First-principles data

r²SCAN-D4//ωB97X-D3(BJ) gives H atom loss from gaseous ZrH3 to form ZrH2 (remark: not checked against measurements) a bond dissociation energy (BDE) at 0 K of 2.97 eV.
ωB97M-V//ωB97X-D3(BJ) gives the gas-phase dissociation HtBu-amd → (CH3)2CNC(CH3)NHC(CH3)3 + CH3 (parent molecule: N,N'-di-tert-butylacetamidine) (remark: not checked against measurements) a bond dissociation energy (BDE) at 0 K of 3.16 eV.
PBE0-D3(BJ)//ωB97X-D3(BJ) gives the gas-phase dissociation InMe2(NH2) → InMe(NH2) + CH3 (remark: not checked against measurements) a bond dissociation energy (BDE) at 0 K of 2.63 eV.
r²SCAN-D4//ωB97X-D3(BJ) predicts that the gas-phase dissociation RuMeCl3 → RuCl3 + CH3 (remark: not checked against measurements; a ground state's spin is unsure) has a bond dissociation energy (BDE) at 0 K of 1.93 eV.
ωB97M-V//ωB97X-D3(BJ) predicts that the C2HF + H dissociation channel of the isolated CH2=CF molecule (parent molecule: 1-fluorovinyl radical) (remark: not checked against measurements) has a bond dissociation energy (BDE) at 0 K of 2.16 eV.
r²SCAN-D4//ωB97X-D3(BJ) gives the gas-phase dissociation Mo(O)EtCl → MoEtCl + O (remark: not checked against measurements; a ground state's spin is unsure) a bond dissociation energy (BDE) at 0 K of 6.32 eV.
ωB97M-V//ωB97X-D3(BJ) gives the gas-phase dissociation HCOF → CHF + O (remark: not checked against measurements) a bond dissociation energy (BDE) at 0 K of 7.97 eV.
r²SCAN-D4//ωB97X-D3(BJ) predicts that the gas-phase dissociation SiF2BrI → SiFBrI + F (remark: not checked against measurements) has a bond dissociation energy (BDE) at 0 K of 6.36 eV.